LDA + Kubo-Greenwood on PBEsol geometries run on Nb (space group Im-3m), randomly placed interstitial N atoms, 6.0 per 100 lattice sites, atoms at rest, averaged over directions (remark: not checked against measurements) finished: residual resistivity ρ_0 = 26.6 μΩ cm, specific residual resistivity of the defects ρ_0/c = 4.4 μΩ cm per % of sites
PBEsol + Kubo-Greenwood run on Al (space group Fm-3m), platinum atoms randomly occupying aluminum lattice sites, 2.9 defects per 100 lattice sites, static lattice, directionally averaged finished: residual resistivity ρ_0 = 6.9 μΩ cm, specific residual resistivity of the defects ρ_0/c = 2.4 μΩ cm per % of sites